{"formula": "Cl-precovered (8.2 nm⁻²), Al-terminated θ-CuAl₂(001) with adsorbed Al(CH₃)₃", "case": "1.46 nm² cell", "xc": "RPBE//rev-vdW-DF2", "remark": "the same calculation in rev-vdW-DF2 missed its lab check on clean surfaces; the surface itself rearranges; it binds differently on the clean surface", "weakening of adsorption relative to the clean surface (positive if weaker) [eV]": 0.74}
{"formula": "GaAl7N8", "sg": "Cm", "case": "Sn on Al's site, an ordered alloy, on the 4b site with 4 N neighbours at a mean 1.89 Å", "xc": "r2SCAN meta-GGA", "no. of unpaired electrons for defect charge +1": 0.0, "no. of unpaired electrons for defect charge 0": 1, "no. of unpaired electrons for defect charge -1": 0.0}
{"formula": "C₆H₆/Mo(111)", "case": "1.55 nm² cell", "xc": "rev-vdW-DF2", "remark": "not checked against measurements", "average adsorption energy per adsorbate at a coverage of 0.6 nm⁻² (negative if bound) [eV]": -1.93, "average adsorption energy per adsorbate at a coverage of 1.3 nm⁻² (negative if bound) [eV]": -1.97, "average adsorption energy per adsorbate at a coverage of 1.9 nm⁻² (negative if bound) [eV]": -2.02, "average adsorption energy per adsorbate at a coverage of 2.6 nm⁻² (negative if bound) [eV]": -1.64}
{"formula": "adsorbate-free amorphous HfO₂", "case": "reaction Hf* + 4 Htfac(g) → Hf vacancy holding 4 H + Hf(tfac)4(g) (tfac = trifluoroacetylacetonate) at a top Hf atom (originally bonded to 5 O), 1.19 nm² cell", "xc": "HSE06-D3(BJ)//r2SCAN+rVV10", "remark": "r2SCAN+rVV10 missed its lab check on which materials etch; one patch of a glass that a learned potential made", "energy of the overall reaction per atom removed [eV]": -3.82}
{"formula": "elementary step PH₂* → PH* + H* at the Co/Si-terminated (100) surface of CoSi", "xc": "optB88-vdW//rev-vdW-DF2", "remark": "not checked against measurements", "ΔE_rxn (species adsorbed separately) [eV]": -0.01}
{"formula": "a single Mo adatom on bare InP(110)", "xc": "r2SCAN+rVV10", "remark": "this method missed its lab check on barriers; the adatom is metastable, as it's lower once it enters or rearranges the surface; it may sink or react before it hops; it lies within the top layers, so is no ordinary adatom; functionals disagree on its spin", "lowest hopping diffusion barrier [eV]": 0.472, "ΔE_hop, second easiest direction [eV]": 1.322}
{"formula": "AlH₂(CH₃)* on Al-terminated Al₃Ti(110)", "xc": "detailed balance with unit sticking on rev-vdW-DF2", "remark": "this method missed its lab check on binding energies", "log₁₀ of the desorption rate coefficient in s⁻¹ at 200 °C": -2.5, "log₁₀ of the desorption rate coefficient in s⁻¹ at 300 °C": 0.9, "log₁₀ of the desorption rate coefficient in s⁻¹ at 400 °C": 3.3}
{"formula": "Ga-doped layered hexagonal Al₀.₇₅Sc₀.₂₅N (8.33% of cation sites, layers held flat)", "case": "clamped to the wurtzite phase's (0001) plane at +1% biaxial strain, one quasi-random Al32Sc12Ga4N48 cell", "xc": "DFT (PBEsol)", "remark": "the same calculation in HSE06 missed its lab check", "computed band-gap energy (counting any defect levels) [eV]": 1.70}
{"formula": "H₃PO₄-induced cleavage of the Si–H bond in a Si(OSiH₃)₃-H cluster representing native silicon oxide in water", "case": "3 further explicit waters, etchant at 1 mol/L, associative path", "xc": "r2SCAN-D4/SMD//B3LYP-D4", "remark": "this method missed its lab check", "Gibbs free energy of association of the separated reactants into the reactant complex at 25 °C [kJ mol⁻¹]": 33.7, "ΔG(INT) vs. separated reactants (adduct, 25 °C) [kJ mol⁻¹]": 58.7, "ΔG(separated reactants → TS2) for Si–H bond cleavage with transfer of H at 25 °C [kJ mol⁻¹]": 87.0, "Gibbs free energy change from the separated reactants to the product complex at 25 °C [kJ mol⁻¹]": -72.5}
{"formula": "amorphous In-Ga-Zn-O (In:Ga:Zn = 1:3:2)", "case": "O atom (bonded to 1 In, 1 Ga and 1 Zn; 2.84 Å from the defect) at interstitial H (charge +1; as a hydroxyl; nearest metals Zn at 2.4 Å, Zn at 2.5 Å, In at 2.6 Å, Zn at 2.7 Å and Zn at 3.0 Å)", "xc": "LAK on r2SCAN geometries", "remark": "such values missed their lab check; a learned potential made the glass; the sign means little, as η is near 1", "¹⁷O QCC (C_Q) [MHz]": 4.36}
{"formula": "tetragonal (P42/nmc) HfO2 with Ca on 3.12% of the cation sites and compensating vacancies on 1.56% of the O sites", "case": "clamped to the polar phase's (111) plane at +1% biaxial strain, in its own lowest orientation, one quasi-random Hf31CaO63 cell", "xc": "DFT (PBEsol)", "remark": "the same calculation in r2SCAN+rVV10 missed its lab check; the tetragonal cell is distorted, and is tetragonal only on average", "energy relative to the polar orthorhombic Pca2_1 film [meV per formula unit]": 39.9}
{"formula": "zinc blende AlN with La on 4.17% of the cation sites", "case": "stress-free, one quasi-random Al46La2N48 cell", "xc": "r2SCAN meta-GGA", "remark": "not checked against measurements", "energy referenced to the wurtzite polymorph [meV per formula unit]": 53.8}
{"formula": "gaseous TiCl2(OtBu)⁺", "case": "cation of: (tert-butoxo)dichlorotitanium", "xc": "ωB97M-V//ωB97X-D3(BJ)", "multiplicity of the most stable spin state": 1}
{"formula": "[Ga(C₂H₃O₂)(H₂O)₅]²⁺(aq)", "case": "octahedral, singlet, ligand bound by 1 carboxyl O; ligand, in any protonation state: acetate", "xc": "ωB97M-V/SMD//B3LYP-D4 with no outer waters", "Ga charge in Knizia's intrinsic atomic orbital scheme [e]": 1.39, "intrinsic atomic orbital charge on the acetate ligand [e]": -0.51, "average H2O ligand charge (IAO) [e]": 0.22, "q_IAO(most positive H) [e]": 0.455}
{"formula": "ordered Sc₀.₁₂₅Al₀.₈₇₅N", "sg": "Cm, monoclinic", "case": "substitutional H on the N site (HN), an ordered alloy, on the 4b site with 3 Al + 1 Sc neighbours at a mean 1.91 Å", "xc": "r2SCAN with HSE06 band edges", "remark": "the host's gap may be too narrow", "(-/2-) thermodynamic transition level above the valence band edge [eV]": 4.90, "(-/2-) thermodynamic transition level below the conduction band edge [eV]": 0.45}
{"formula": "clean (0001) surface of cobalt", "case": "bis(ethylcyclopentadienyl)ruthenium adsorbed on a full inhibitor layer of butanethiol (bound by BuSH → C4H9S* + ½ H2; 6.1 per nm²), 1.47 nm² cell, gas at 10 Pa", "xc": "transition-state theory on rev-vdW-DF2//r2SCAN+rVV10", "remark": "not checked against measurements; with estimated vibrations", "lg θ_eq for molecular adsorption at 250 °C, with no reactions considered": -10.9}
{"formula": "the reaction AlH(N(CH3)3)* → Al(N(CH3)3)* + H* on Al/Co-terminated CoAl(110)", "xc": "RPBE//rev-vdW-DF2", "activation barrier relative to the adsorbed reactant [eV]": 0.04}
{"formula": "gaseous TaCl2Br", "case": "name: bromodichlorotantalum", "xc": "PBE0-D3(BJ)//ωB97X-D3(BJ)", "remark": "not checked against measurements; a ground state's spin is unsure", "vertical ionisation energy (VIE) [eV]": 7.68, "adiabatic ionisation energy [eV]": 7.39, "electron affinity at the fixed neutral geometry [eV]": 1.27, "EA (adiabatic) [eV]": 1.54}
{"formula": "cubic ZrN", "case": "substitutional Cr on the Zr site (CrZr)", "xc": "DFT (PBEsol)", "remark": "not checked against measurements", "formation energy change ΔE_form for a -1.5% hydrostatic change in cell volume [meV]": -143, "formation energy change ΔE_form for a +1.5% hydrostatic change in cell volume [meV]": 133, "ΔE_f at -2% biaxial strain in the (001) plane [meV]": -352, "strain-induced shift in formation energy, uniaxial stress along [100], ε = -1% [meV]": -69, "strain-induced shift in formation energy, uniaxial stress along [100], ε = +1% [meV]": 56}
{"formula": "F occupying the oxygen site in amorphous 1:2:1 In-Ga-Zn oxide", "case": "at an O site originally bonded to Ga at 1.82 Å, Ga at 1.90 Å, In at 2.20 Å", "xc": "DD-PBE0", "remark": "a learned potential made the glass; not checked against measurements; one site in one model", "energy of reaction of ½F₂ with the oxygen vacancy of charge 0 to give a filled site of charge +1 (Fermi level at the bottom of the conduction band, negative if energetically favourable) [eV]": -3.92, "energy of reaction of ½F₂ with the oxygen vacancy of charge +2 to give a filled site of charge +1 (Fermi level at the bottom of the conduction band, negative if energetically favourable) [eV]": -4.82}
{"formula": "bare Cu(100)", "case": "ordered monolayer of the phosphonic acid C8H19O3P (R-PO(OH)2 → RPO3H* + ½ H2, R = octyl), 4.51 molecules per nm², 2 per cell", "xc": "optB88-vdW on rev-vdW-DF2 geometries", "remark": "not checked against measurements", "monolayer formation energy per molecule from the uncoated substrate and the vapor (negative values favorable) [eV]": -2.75}
{"formula": "PbTiO₃ perovskite", "case": "(001) film at +2% biaxial strain, space group Amm2", "xc": "DFT-LDA", "remark": "not checked against measurements", "total-energy difference (strained minus stress-free cell) [meV per formula unit]": 35.2, "average in-plane stress (tensile positive) [GPa]": 3.1}
{"formula": "amorphous In-Ga-Zn-O (In:Ga:Zn = 1:3:6)", "case": "7 In atoms, defect-free, quenched sample 2", "xc": "HSE06 on r2SCAN geometries", "remark": "such values missed their lab check, which had only other elements; a learned potential made the glass", "avg. ¹¹⁵In QCC magnitude (C_Q, all sites) [MHz]": 198, "site-averaged magnitude of the ¹¹⁵In NMR quadrupolar coupling C_Q (3 sites with 5 O in the first coordination shell) [MHz]": 202, "site-averaged magnitude of the ¹¹⁵In NMR quadrupolar coupling C_Q (4 sites with 6 O in the first coordination shell) [MHz]": 195}
{"formula": "MoO₂Cl₂ on the unhydroxylated, clean rutile SnO₂(110) slab", "case": "coverage 0.78 per nm², reacted: split into MoO2Cl (on O and Sn) and Cl (on Sn), 1 Mo-Cl bond opened", "xc": "RPBE-D3//r2SCAN+rVV10", "remark": "not checked against measurements; depends on the slab's thickness; other products may be lower", "energy of reactive adsorption from the gas phase, negative for exothermic adsorption [eV]": -2.27}
{"formula": "low quartz (SiO₂)", "case": "substitutional Ir on the Si site (IrSi), charge 0, spin 3/2, about C1 symmetry, nucleus: Si with 4 O at 1.61 to 1.62 Å, 3.19 Å from the atom with the most spin", "xc": "HSE06 hybrid DFT", "remark": "the isotropic part lacks core polarization", "²⁹Si Fermi contact term [MHz]": -3.08, "A_dip(²⁹Si) (A∥ = A_iso + 2A_dip) [MHz]": -0.76}
{"formula": "gas-phase reaction WOF2 → WF2 + O", "xc": "ωB97M-V//PBE0-D3(BJ)", "remark": "not checked against measurements; unsure, as CCSD(T) disagrees; spin-orbit coupling is treated only roughly; a ground state's spin is unsure", "reaction enthalpy Δ_rH at T = 298 K [kJ mol⁻¹]": 707.3}
{"formula": "H interstitial in amorphous In-Ga-Zn-O (In:Ga:Zn = 2:1:3)", "case": "mean over O sites bonded to 1 In + 2 Ga + 1 Zn", "xc": "r2SCAN meta-GGA", "remark": "a learned potential made the glass; not checked against measurements", "energy relative to the mean O site, charge state +1 [eV]": 0.54}
{"formula": "O₂ adsorbed on Ru(0001)-(2×2)-O with 0.25 ML O in hcp hollows", "case": "coverage 0.99 per nm², intact", "xc": "r2SCAN+rVV10", "remark": "at best metastable, as a reacted form is lower in r2SCAN+rVV10", "deformation energy of the surface [eV]": 0.13, "deformation energy of the adsorbate [eV]": 1.31, "interaction energy (E_int) of the distorted fragments, adsorbate and surface [eV]": -3.50, "ΔE_c,nl on adsorption (nonlocal dispersion term) [eV]": -0.23, "change in zero-point energy upon adsorption [eV]": 0.05, "ω_max of the adsorbate (harmonic) [cm^-1]": 695}
{"formula": "wurtzite GaN with Li on 8.33% of the cation sites and Nb on 8.33% of the cation sites", "case": "stress-free, one quasi-random Ga40Li4Nb4N48 cell", "xc": "r2SCAN+rVV10", "volumetric mass density [g/cm³]": 5.766, "effective polar phonon frequency normal to the c axis [cm^-1]": 518, "c-axis effective polar phonon wavenumber [cm^-1]": 404}
{"formula": "H2 adsorbed on bare CoSi2(111), ending in a Si-Co-Si trilayer", "case": "coverage 0.91 per nm², intact", "xc": "r2SCAN+rVV10", "remark": "at best metastable, as a reacted form is lower in r2SCAN+rVV10", "total Bader charge summed over the adsorbate atoms, net of nuclear charge [e]": -0.01, "adsorption-induced work function change [eV]": -0.01}
{"formula": "pristine tungsten (110) substrate", "case": "N atom (in C8H24N4Ta; bonded to 2 C and Ta, and to W of the surface; one of 3 alike) of reacted Ta(NMe2)5 (split into C8H24N4Ta (on W) and C2H6N (on W)), coverage 0.88 per nm²", "xc": "r2SCAN on r2SCAN+rVV10 geometries", "remark": "other products may be lower", "ground-state q_Bader(N) [e]": -1.23, "net Bader charge of the core-ionized nitrogen atom, core-hole charge included [e]": -1.18, "Bader electrons gained by the adsorbate upon core-hole creation (overestimates the charge transfer)": 0.72, "spread of initial-state N 1s binding-energy shifts over like sites (maximum minus minimum) [eV]": 0.44}
{"formula": "NiAl", "sg": "Pm-3m", "case": "Al vacancy at the antiphase boundary on (112), with a shift of 1/2[11-1]", "xc": "r2SCAN meta-GGA", "relaxation volume far from the fault [Å³]": -5.3}